{"formula": "L21 Co2ZrAl", "xc": "r²SCAN", "maximum on-site magnetic moment [μ_B]": 1.26, "saturation magnetisation μ_0M_s [T]": 0.00, "absolute value of the spin polarization at E_F [%]": 0.00, "magnetic energy difference ΔE = E_other − E_FM (lowest-energy other order) [meV per magnetic atom]": -52, "measured": "saturation moment per atom 0.15 μB (L2_1)"}
{"formula": "MnPt2", "sg": "I41/amd", "xc": "r²SCAN", "maximum on-site magnetic moment [μ_B]": 4.06, "saturation magnetisation μ_0M_s [T]": 0.00, "absolute value of the spin polarization at E_F [%]": 0.00, "magnetic energy difference ΔE = E_other − E_FM (lowest-energy other order) [meV per magnetic atom]": -94}
{"formula": "manganese(II) molybdate", "sg": "P21", "xc": "r2SCAN+U", "maximum on-site magnetic moment [μ_B]": 3.38, "saturation magnetisation μ_0M_s [T]": 0.89}
{"formula": "SnMoN", "sg": "P4/nmm", "xc": "r2SCAN+rVV10", "remark": "the magnetic order is undecided", "maximum on-site magnetic moment [μ_B]": 0.82, "saturation magnetisation μ_0M_s [T]": 0.30, "absolute value of the spin polarization at E_F [%]": 12, "magnetic energy difference ΔE = E_other − E_FM (lowest-energy other order) [meV per magnetic atom]": 2}
{"formula": "BaNi2Al", "sg": "C2/m", "xc": "r²SCAN", "remark": "the magnetic order is undecided", "maximum on-site magnetic moment [μ_B]": 0.07, "saturation magnetisation μ_0M_s [T]": 0.00, "absolute value of the spin polarization at E_F [%]": 5}
{"formula": "Li12MnO7", "sg": "Pnma", "xc": "r2SCAN+U", "maximum on-site magnetic moment [μ_B]": 3.87, "saturation magnetisation μ_0M_s [T]": 0.00, "magnetic energy difference ΔE = E_other − E_FM (lowest-energy other order) [meV per magnetic atom]": -124}
{"formula": "Mn3CoSb5", "sg": "Cmc21", "xc": "r2SCAN+rVV10", "maximum on-site magnetic moment [μ_B]": 3.63, "saturation magnetisation μ_0M_s [T]": 0.64, "absolute value of the spin polarization at E_F [%]": 10, "magnetic energy difference ΔE = E_other − E_FM (lowest-energy other order) [meV per magnetic atom]": 5}
{"formula": "SrFe4O7", "sg": "P-31m", "xc": "r2SCAN+U", "maximum on-site magnetic moment [μ_B]": 3.92, "saturation magnetisation μ_0M_s [T]": 0.00, "magnetic energy difference ΔE = E_other − E_FM (lowest-energy other order) [meV per magnetic atom]": -223}
{"formula": "BaMnNi3ZnGaGeAs", "sg": "P4/nmm", "xc": "r²SCAN", "maximum on-site magnetic moment [μ_B]": 3.87, "saturation magnetisation μ_0M_s [T]": 0.00, "absolute value of the spin polarization at E_F [%]": 0.00, "magnetic energy difference ΔE = E_other − E_FM (lowest-energy other order) [meV per magnetic atom]": -431}
{"formula": "VCrPt4", "sg": "Pmmn", "xc": "PBEsol", "maximum on-site magnetic moment [μ_B]": 1.87, "saturation magnetisation μ_0M_s [T]": 0.00, "absolute value of the spin polarization at E_F [%]": 0.00, "magnetic energy difference ΔE = E_other − E_FM (lowest-energy other order) [meV per magnetic atom]": -28}
{"formula": "LiFeGa2", "sg": "Fm-3m", "xc": "r²SCAN", "maximum on-site magnetic moment [μ_B]": 2.51, "saturation magnetisation μ_0M_s [T]": 0.00, "absolute value of the spin polarization at E_F [%]": 0.00, "magnetic energy difference ΔE = E_other − E_FM (lowest-energy other order) [meV per magnetic atom]": -73}
{"formula": "cubic Mn-I boracite (Mn3B7O13I)", "xc": "r2SCAN+U", "maximum on-site magnetic moment [μ_B]": 4.21, "saturation magnetisation μ_0M_s [T]": 0.00, "magnetic energy difference ΔE = E_other − E_FM (lowest-energy other order) [meV per magnetic atom]": -16}
{"formula": "CuHgO2", "sg": "Imma", "xc": "r2SCAN+rVV10", "maximum on-site magnetic moment [μ_B]": 0.61, "saturation magnetisation μ_0M_s [T]": 0.00, "magnetic energy difference ΔE = E_other − E_FM (lowest-energy other order) [meV per magnetic atom]": -18.3}
{"formula": "MnRuAs", "sg": "P-62m", "xc": "r²SCAN", "maximum on-site magnetic moment [μ_B]": 3.90, "absolute value of the spin polarization at E_F [%]": 50, "magnetic energy difference ΔE = E_other − E_FM (lowest-energy other order) [meV per magnetic atom]": 37}
{"formula": "Li2Mn(CO3)2(O2)", "sg": "P-1", "xc": "r2SCAN+U", "maximum on-site magnetic moment [μ_B]": 2.66}
{"formula": "Sn2VO4F", "sg": "P21/c", "xc": "r2SCAN+rVV10", "remark": "the magnetic order is undecided", "maximum on-site magnetic moment [μ_B]": 1.54, "saturation magnetisation μ_0M_s [T]": 0.22, "absolute value of the spin polarization at E_F [%]": 100, "magnetic energy difference ΔE = E_other − E_FM (lowest-energy other order) [meV per magnetic atom]": 0.0}
{"formula": "Ti2Ge", "sg": "P63/mmc", "xc": "r²SCAN", "maximum on-site magnetic moment [μ_B]": 0.41, "saturation magnetisation μ_0M_s [T]": 0.00, "absolute value of the spin polarization at E_F [%]": 0.00, "magnetic energy difference ΔE = E_other − E_FM (lowest-energy other order) [meV per magnetic atom]": -7.2}
{"formula": "Sr2La3Cr2Ti2N10", "sg": "I4/mmm", "xc": "r²SCAN", "remark": "the magnetic order is undecided", "maximum on-site magnetic moment [μ_B]": 1.21, "saturation magnetisation μ_0M_s [T]": 0.00, "absolute value of the spin polarization at E_F [%]": 0.00, "magnetic energy difference ΔE = E_other − E_FM (lowest-energy other order) [meV per magnetic atom]": -3}
{"formula": "Ba2LaTi3H3O6", "sg": "P-3m1", "xc": "r²SCAN", "maximum on-site magnetic moment [μ_B]": 0.68, "saturation magnetisation μ_0M_s [T]": 0.00, "absolute value of the spin polarization at E_F [%]": 0.00, "magnetic energy difference ΔE = E_other − E_FM (lowest-energy other order) [meV per magnetic atom]": -35}
{"formula": "La2Fe5Ir12", "sg": "R-3m", "xc": "r²SCAN", "remark": "the magnetic order is undecided", "maximum on-site magnetic moment [μ_B]": 3.22, "saturation magnetisation μ_0M_s [T]": 0.20, "absolute value of the spin polarization at E_F [%]": 0.00, "magnetic energy difference ΔE = E_other − E_FM (lowest-energy other order) [meV per magnetic atom]": -30}
{"formula": "Gd2IrO5", "sg": "P4/ncc", "xc": "r²SCAN", "remark": "the magnetic order is undecided", "maximum on-site magnetic moment [μ_B]": 6.84, "saturation magnetisation μ_0M_s [T]": 0.00, "absolute value of the spin polarization at E_F [%]": 0.00, "magnetic energy difference ΔE = E_other − E_FM (lowest-energy other order) [meV per magnetic atom]": -7.8}
{"formula": "Ca3CuFe2O7", "sg": "Pmc21", "xc": "r2SCAN+U", "maximum on-site magnetic moment [μ_B]": 3.72, "saturation magnetisation μ_0M_s [T]": 0.00, "magnetic energy difference ΔE = E_other − E_FM (lowest-energy other order) [meV per magnetic atom]": -288}
{"formula": "RhF2", "sg": "P21/c", "xc": "r²SCAN", "maximum on-site magnetic moment [μ_B]": 0.71, "saturation magnetisation μ_0M_s [T]": 0.00, "magnetic energy difference ΔE = E_other − E_FM (lowest-energy other order) [meV per magnetic atom]": -9}
{"formula": "Na-ordered P2-NaCo2O4", "xc": "r2SCAN+U", "maximum on-site magnetic moment [μ_B]": 1.05, "saturation magnetisation μ_0M_s [T]": 0.00, "magnetic energy difference ΔE = E_other − E_FM (lowest-energy other order) [meV per magnetic atom]": -18, "measured": "Na0.5CoO2 (alloy, Pmmn): ordered moment 0.34 μB (for Co, Co1 site (larger moment), low temperature, neutron diffraction)"}